Calculated properties

crystal & space group & method & bulk modulus B$_{0}$ [GPa] \\
\hline
monoclinic Ga$_{3}$AlCd$_{2}$Se$_{8}$ & C2 & PET-OMat-S+D3(BJ) (machine-learned potential) & 38 \\